near-interface Sn_In in an a-HfO2/a-In3GaZn2O8 stack, 1.8 Å into the amorphous In3GaZn2O8 from interface 2, at a site bonded to 6 O, Fermi level at the VBM of amorphous In3GaZn2O8, against grey Sn and tetragonal In / HISS (remark: one site in one model; a hybrid's energy for a metal is a doubtful reference; not checked against measurements) / formation energy (q = +1) -2.35 eV
atomic Co adsorbed on Al/Co-terminated CoAl(110) precovered with 6.6 Cl per nm², 0.91 nm² cell / RPBE//rev-vdW-DF2 (remark: the same calculation in rev-vdW-DF2 missed its lab check on clean surfaces; may include the slab's own magnetism) / ΔEf (reference: Co(s)) 0.74 eV
NH_ad on the NiAl(110) facet terminated by both Al and Ni and already bearing Al(CH3) at a surface density of 7.5 nm⁻², lateral cell area: 0.94 nm² / RPBE//rev-vdW-DF2 (remark: the same calculation in rev-vdW-DF2 missed its lab check on clean surfaces; an adsorbed state may be short-lived) / ΔEf [NH3(g)/H2(g) reference] 0.92 eV / shift in adsorption energy vs. the clean surface (positive if weaker) 0.74 eV
CCO(ads) on O-precovered Mo(321) with an O areal density of 18.9 × 10^14 cm⁻², lateral cell area: 1.11 nm² / rev-vdW-DF2 (remark: this method missed its lab check on clean surfaces; the surface itself rearranges; the layer rearranges into a lower form than its reference; an adsorbed state may be short-lived; may include a further rebuilding of the surface) / ΔEf (vs. CH4(g), H2O(g), H2(g)) 4.84 eV / shift in adsorption energy vs. the clean surface (positive if weaker) 3.36 eV
CH3CHI* on Rh(111) bearing 2.5 pre-adsorbed N,N′-dimethylacetamidinate (Me-amd) ligands per nm², 1.57 nm² cell, Me-amd: N,N'-dimethylacetamidinate / rev-vdW-DF2 (remark: this method missed its lab check on clean surfaces) / ΔEf (vs. CH4(g), HI(g), H2(g)) 1.27 eV
SiH3SiHSiH3 adsorbed on Si-terminated IrSi(011) (axes b < a < c) precovered with 5.1 F per nm², lateral cell area: 1.57 nm² / optB88-vdW//rev-vdW-DF2 (remark: the same calculation in rev-vdW-DF2 missed its lab check on clean surfaces; a bond is so stretched that an adsorbate may be little more than its pieces; an adsorbed state may be short-lived) / ΔEf [SiH4(g)/H2(g) reference] -1.74 eV
near-interface W_Ga in an a-HfO2/a-InGa3Zn2O8 stack, 0.9 Å into the amorphous InGa3Zn2O8 from interface 2, at a site bonded to 4 O, Fermi level at the VBM of amorphous InGa3Zn2O8, against bcc W and α-Ga / HSE06 hybrid DFT (remark: one site in one model; a hybrid's energy for a metal is a doubtful reference; not checked against measurements) / formation energy (q = +1) -0.64 eV / formation energy (q = 0) 2.63 eV
O vacancy near the nitrided SiO2/Si(110) interface, d = 3.4 Å into a-SiO2 from interface 1, 2 Si nearest neighbors, EF − EV(Si) = 0, O2-molecule chemical potential / HISS (remark: one site in one model; not checked against measurements) / formation energy (q = +2) 7.08 eV / formation energy (q = +1) 7.30 eV / formation energy (q = 0) 6.03 eV
SiH3SiH2SiH2 adsorbed on Si-terminated tetragonal MoSi2(112) precovered with 1.8 C6H6 per nm², 1.65 nm² cell / rev-vdW-DF2 (remark: this method missed its lab check on clean surfaces; an adsorbed state may be short-lived) / ΔEf [SiH4(g)/H2(g) reference] -0.84 eV
CH3CH(CH2)CH3 adsorbed on Al-terminated γ-TiAl(110) precovered with 4.4 Al(CH3) per nm², lateral cell area: 1.37 nm² / r2SCAN+rVV10//rev-vdW-DF2 (remark: the same calculation in rev-vdW-DF2 missed its lab check on clean surfaces; the slab's lower magnetic state isn't used) / ΔEf [CH4(g)/H2(g) reference] 2.81 eV / shift in adsorption energy vs. the clean surface (positive if weaker) 0.10 eV
C-for-Si substitution in the near-interface region of the SiO2/4H-SiC(11-20) stack, 2.0 Å into the amorphous SiO2 from interface 2, at a site bonded to 1 C + 3 O, Fermi level at the VBM of 4H-SiC, against graphite and Si / r2SCAN meta-GGA (remark: one site in one model; includes a wider rearrangement of the stack; its depth differs with its charge; not checked against measurements) / formation energy (q = +2) 6.70 eV
V_Si near the Al2O3/Si(001) interface, 8.6 Å into the Si from interface 2, the lower (001) face of Si against Al2O3, at a site bonded to 4 Si, Fermi level at the VBM of Si, against Si / HISS (remark: one site in one model; not checked against measurements) / formation energy (q = +1) 4.32 eV / formation energy (q = -1) 5.66 eV
near-interface Zn_Si in an a-SiO2/a-InGaZnO4 stack, 0.5 Å into the amorphous SiO2 from interface 2, at a site bonded to 4 O, Fermi level at the VBM of amorphous InGaZnO4, against hcp Zn and Si / HSE06 hybrid DFT (remark: one site in one model; includes a wider rearrangement of the stack; a hybrid's energy for a metal is a doubtful reference; not checked against measurements) / formation energy (q = 0) 7.55 eV
CH2CHCHCH2-precovered Ru(0001) (2.0 CH2CHCHCH2 per nm²) with adsorbed C2H5, lateral cell area: 1.02 nm² / optB88-vdW//rev-vdW-DF2 (remark: the same calculation in rev-vdW-DF2 missed its lab check on clean surfaces) / ΔEf [CH4(g)/H2(g) reference] 0.90 eV / shift in adsorption energy vs. the clean surface (positive if weaker) 0.07 eV
adsorbed Ir atom on B-covered Ir(111) (B coverage 23.3 nm⁻²), lateral cell area: 1.03 nm² / r2SCAN+rVV10//rev-vdW-DF2 (remark: the same calculation in rev-vdW-DF2 missed its lab check on clean surfaces; the search may have missed a lower arrangement of the layer) / ΔEf (reference: Ir(s)) 0.18 eV / shift in adsorption energy vs. the clean surface (positive if weaker) -1.75 eV
interstitial H near the pseudomorphic Al0.5Ga0.5N/GaN(0001) interface, 2.7 Å into the GaN from interface 1, the Ga face, (0001), of GaN against Al0.5Ga0.5N, bonded to 1 N at charge +1, bonded to 3 Ga at charge -1, Fermi level at the VBM of GaN, against H2 molecules / HISS (remark: one site in one model; its depth differs with its charge; not checked against measurements) / formation energy (q = +1) -1.21 eV
Ru(CH3C(CH2)CH3)Cl3 on Al/Ru-terminated RuAl(110) / r2SCAN+rVV10//rev-vdW-DF2 (remark: the same calculation in rev-vdW-DF2 missed its lab check; the slab's lower magnetic state isn't used) / ΔE_form (ref. Ru(s), CH4(g), HCl(g), H2(g)) -0.52 eV
Al-terminated Ni2Al3(10-11) slab with adsorbed cyclo[CH2CH2CH2CH2CH] / optB88-vdW//rev-vdW-DF2 (remark: the same calculation in rev-vdW-DF2 missed its lab check) / ΔEf [CH4(g)/H2(g) reference] 2.93 eV
an O vacancy holding one H in amorphous In-Hf oxide (In:Hf = 5:1), mean over sites, Fermi level at the conduction band minimum, against ½O2 and ½H2 / r2SCAN meta-GGA (remark: a learned potential made the glass; not checked against measurements; some of its traps are shallow in r2SCAN, and may ionise in a larger cell) / defect formation energy, q = -1 4.84 eV
O vacancy near the interface of HfO2 on SiO2 on Si(110), 1.2 Å into the amorphous SiO2 from interface 1, the upper (110) face of Si against SiO2, at a site bonded to 2 Si, Fermi level at the VBM of Si, against O2 molecules / r2SCAN meta-GGA (remark: one site in one model; not checked against measurements) / formation energy (q = +2) 6.64 eV / formation energy (q = -1) 6.47 eV
interstitial chlorine in amorphous indium gallium zinc oxide (In:Ga:Zn = 5:1:3), at a site where it rests at charge -1 as a chloride ion, with Cl bonded to Zn at 2.32 Å, In at 2.64 Å, Zn at 2.69 Å, Zn at 2.76 Å, Fermi level at the conduction band minimum, against ½Cl2 / r2SCAN meta-GGA (remark: a learned potential made the glass; not checked against measurements; one site in one model; includes a lasting rearrangement of the glass) / defect formation energy, q = -1 -1.19 eV
SiH2CH3 on Si-terminated tetragonal WSi2(112) with 16.9 preadsorbed F atoms per nm², lateral cell area: 1.24 nm² / r2SCAN+rVV10//rev-vdW-DF2 (remark: the same calculation in rev-vdW-DF2 missed its lab check on clean surfaces; the surface itself rearranges; the layer rearranges into a lower form than its reference; the layer has a lower arrangement that the search missed; may include a further rebuilding of the surface) / ΔEf (vs. CH4(g), SiH4(g), H2(g)) 0.50 eV
interstitial H atom close to the interface of amorphous Al2O3 with single-layer MoS2, 0.4 Å into the monolayer MoS2 from interface 1, bonded to 1 O at charge +1, bonded to 1 S at charge -1, Fermi level at the VBM of monolayer MoS2, against H2 molecules / r2SCAN+rVV10 (remark: one site in one model; its depth differs with its charge; not checked against measurements) / formation energy (q = +1) -2.13 eV
Ti(cyclo[CCHCHCHCHCH]) adsorbed on Si/Ti-terminated C54-TiSi2(131) (axes a < b < c) / rev-vdW-DF2 (remark: this method missed its lab check) / ΔEf (vs. Ti(s), CH4(g), H2(g)) 4.78 eV